crystal & case & functional & remark & result \\
\hline
the reaction AlCl* → Al* + Cl* on Cu(111) & - & optB88-vdW//rev-vdW-DF2 & the same calculation in rev-vdW-DF2 missed its lab check & activation barrier from the adsorbed reactant 0.96 eV; energy of the transition state relative to the gas-phase reactant -1.13 eV \\
CH$_{3}$* → CH$_{2}$* + H* on CH$_{3}$-precovered Mo(110) (5.3 CH$_{3}$/nm²) & 1.12 nm² cell & RPBE//rev-vdW-DF2 & - & activation barrier from the adsorbed reactant 0.57 eV; energy of the transition state less that on the clean surface, both relative to the gas 0.61 eV \\
elementary step CH$_{2}$C* + * → CH$_{2}$* + C* on Ru(0001) & - & rev-vdW-DF2 & this method missed its lab check & activation barrier from the adsorbed reactant 1.47 eV \\
elementary step SiH$_{3}$N(CH$_{3}$)$_{2}$* → N(CH$_{3}$)$_{2}$* + SiH$_{3}$* on Si-terminated PtSi(011) (b < a < c setting) & - & rev-vdW-DF2 & this method missed its lab check & activation barrier from the adsorbed reactant 0.46 eV; energy of the transition state relative to the gas-phase reactant -0.93 eV \\
CHNH$_{2}$(ads) → CHNH(ads) + H(ads) on IrAl(110) with mixed Al/Ir termination & - & rev-vdW-DF2 & this method missed its lab check & activation barrier from the adsorbed reactant 0.91 eV \\
the reaction Al(Me-amd)(C2H5)* → Al(Me-amd)* + C2H5* on Al/Sc-terminated Al3Sc(111) & Me-amd: N,N'-dimethylacetamidinate & rev-vdW-DF2 & this method missed its lab check & activation barrier from the adsorbed reactant 1.11 eV \\
surface reaction SiH$_{2}$CH$_{2}$CHCH$_{2}$_ads → CH$_{2}$CHCH$_{2}$_ads + SiH$_{2}$_ads at the Ni/Si-terminated (111) surface of NiSi & - & optB88-vdW//rev-vdW-DF2 & the same calculation in rev-vdW-DF2 missed its lab check & activation barrier from the adsorbed reactant 1.05 eV \\
reaction SiCH3* → CH3* + Si* on Ru/Si-terminated CsCl-type RuSi(110) & - & r2SCAN+rVV10//rev-vdW-DF2 & the same calculation in rev-vdW-DF2 missed its lab check & activation barrier from the adsorbed reactant 1.65 eV \\
the reaction AlH(CH3)Cl* → AlHCl* + CH3* on Al/Rh-terminated RhAl(110) & - & rev-vdW-DF2 & this method missed its lab check & activation barrier from the adsorbed reactant 0.66 eV; energy of the transition state relative to the gas-phase reactant -2.00 eV \\
cleavage of adsorbed Ta(CH$_{3}$)$_{2}$NCl$_{2}$ into adsorbed Ta(CH$_{3}$)$_{2}$Cl$_{2}$ and one N adatom on the N-terminated (10-11) face of epsilon-TaN & - & RPBE//rev-vdW-DF2 & a lower path, on which other bonds change too, may exist; the barrier may be too low, as DFT didn't follow the whole path & activation barrier from the adsorbed reactant 1.63 eV \\
elementary step CH$_{3}$C(O)CC(CH$_{3}$)O* + * → CH$_{3}$CCC(CH$_{3}$)O* + O* on RuAl(100) with Al termination & - & rev-vdW-DF2 & this method missed its lab check & activation barrier from the adsorbed reactant 1.08 eV \\
the reaction cyclo[CH(Si)CHCHCHCH]* → (Cp)* + Si* on Si/Ti-terminated C54-TiSi2(131) (axes a < b < c) & - & r2SCAN+rVV10//rev-vdW-DF2 & the same calculation in rev-vdW-DF2 missed its lab check; the saddle is mainly another motion than the bond's breaking & activation barrier from the adsorbed reactant 0.14 eV \\
the reaction Ni(tmeda)* → Ni* + tmeda* on Al/Ni-terminated NiAl(110) & tmeda: tetramethylethylenediamine & RPBE//rev-vdW-DF2 & DFT didn't follow the whole path & activation barrier from the adsorbed reactant 1.12 eV \\
elementary step Al(C$_{2}$H$_{5}$)I* + * → Al(C$_{2}$H$_{5}$)* + I* on Al$_{3}$Ti(110) with Al termination & - & r2SCAN+rVV10//rev-vdW-DF2 & the same calculation in rev-vdW-DF2 missed its lab check; the top lies below the separated reactants or products & activation barrier from the adsorbed reactant 0.06 eV \\
bond scission of adsorbed CNC(CH3)NC that gives CNC(CH2)NC* and H* on rhodium (111) & - & optB88-vdW//rev-vdW-DF2 & the same calculation in rev-vdW-DF2 missed its lab check & activation barrier from the adsorbed reactant 1.58 eV \\
CH$_{3}$OH(ads) → CH$_{3}$(ads) + OH(ads) on Ir(111) & - & optB88-vdW//rev-vdW-DF2 & the same calculation in rev-vdW-DF2 missed its lab check & activation barrier from the adsorbed reactant 2.13 eV; energy of the transition state relative to the gas-phase reactant 1.41 eV \\
surface reaction Ti(NH$_{3}$)Br$_{2}$_ads → TiBr$_{2}$_ads + NH$_{3}$_ads at the N/Ti-terminated (100) surface of TiN & - & optB88-vdW//rev-vdW-DF2 & the same calculation in rev-vdW-DF2 missed its lab check & activation barrier from the adsorbed reactant 0.23 eV \\
reaction Al(CH3CH(CH2)CH3)(acac)* → Al(acac)* + CH3CH(CH2)CH3* on Al-terminated θ-CuAl2(001) & acac: acetylacetonate & r2SCAN+rVV10//rev-vdW-DF2 & the same calculation in rev-vdW-DF2 missed its lab check & activation barrier from the adsorbed reactant 1.50 eV \\
CH$_{3}$CH(CH$_{3}$)NCH$_{2}$(ads) → CH$_{3}$CH(CH$_{3}$)NCH(ads) + H(ads) on CoAl(110) with mixed Al/Co termination & - & RPBE//rev-vdW-DF2 & - & activation barrier from the adsorbed reactant 0.05 eV; energy of the transition state relative to the gas-phase reactant -0.76 eV \\
the reaction CNH* → CN* + H* on Mo/Si-terminated tetragonal MoSi2(110) & - & RPBE//rev-vdW-DF2 & - & activation barrier from the adsorbed reactant 1.13 eV \\
reaction H2* → 2 H* on Si-terminated HfSi(210) (axes b < c < a) & - & rev-vdW-DF2 & this method missed its lab check & activation barrier from the adsorbed reactant 0.58 eV; energy of the transition state relative to the gas-phase reactant 0.20 eV \\
Si$_{3}$H$_{8}$(a) → SiH$_{3}$SiH$_{2}$(a) + SiH$_{3}$(a) at the Si-terminated NiSi$_{2}$(111) surface & - & RPBE//rev-vdW-DF2 & the reactant is unbound in this method, so this means little & activation barrier from the adsorbed reactant 1.05 eV \\
the reaction SiH3CH3* → SiH2CH3* + H* on Si-terminated NbSi2(10-12) & - & optB88-vdW//rev-vdW-DF2 & the same calculation in rev-vdW-DF2 missed its lab check & activation barrier from the adsorbed reactant 0.05 eV; energy of the transition state relative to the gas-phase reactant -0.65 eV \\
SiCl$_{2}$F(ads) → SiClF(ads) + Cl(ads) on CoSi(100) with mixed Co/Si termination & - & rev-vdW-DF2 & this method missed its lab check; the top lies below the separated reactants or products & activation barrier from the adsorbed reactant 0.15 eV \\
SiH$_{3}$I(ads) → SiH$_{2}$I(ads) + H(ads) on Ti$_{5}$Si$_{3}$(0001) with mixed Si/Ti termination & - & optB88-vdW//rev-vdW-DF2 & the same calculation in rev-vdW-DF2 missed its lab check; the program warned about an electronic state; an adsorbate has partly split; the barrier may be too low, as DFT didn't follow the whole path; it probably has a faster way to split & activation barrier from the adsorbed reactant 0.41 eV \\
SiH$_{3}$SiHSiH$_{3}$* dissociation to SiH$_{3}$SiH* and SiH$_{3}$* on the Si termination of ZrSi$_{2}$(021) (c < a < b setting) & - & optB88-vdW//rev-vdW-DF2 & the same calculation in rev-vdW-DF2 missed its lab check; an earlier saddle may be higher & activation barrier from the adsorbed reactant 0.54 eV \\
reaction Mo((CH3)3CN)2(NH)* → Mo((CH3)3CN)(NH)* + (CH3)3CN* on Mo/N-terminated β-Mo2N(001) & - & RPBE//rev-vdW-DF2 & the program warned about an electronic state & activation barrier from the adsorbed reactant 1.31 eV \\
SiF$_{3}$N(CH$_{3}$)$_{2}$* decomposition to N(CH$_{3}$)$_{2}$* + SiF$_{3}$* on an Ni-terminated δ-Ni$_{2}$Si(100) slab with axes labelled so that b < a < c & - & rev-vdW-DF2 & this method missed its lab check; DFT didn't follow the whole path & activation barrier from the adsorbed reactant 0.94 eV; energy of the transition state relative to the gas-phase reactant -0.16 eV \\
reaction W((CH3)3CN)(N(CH3)2)* → W((CH3)3CN)* + N(CH3)2* on Si-terminated tetragonal WSi2(112) & - & optB88-vdW//rev-vdW-DF2 & the same calculation in rev-vdW-DF2 missed its lab check & activation barrier from the adsorbed reactant 0.50 eV \\
Al–O bond scission of AlO* to Al* + O* over W(110) & - & r2SCAN+rVV10//rev-vdW-DF2 & the same calculation in rev-vdW-DF2 missed its lab check & activation barrier from the adsorbed reactant 0.10 eV \\
decomposition of adsorbed TiI to Ti and I adatoms over aluminum-terminated gamma-TiAl(110) & - & r2SCAN+rVV10//rev-vdW-DF2 & the same calculation in rev-vdW-DF2 missed its lab check; the energy of spin polarization is rev-vdW-DF2's; the slab's lower magnetic state isn't used & activation barrier from the adsorbed reactant 0.99 eV \\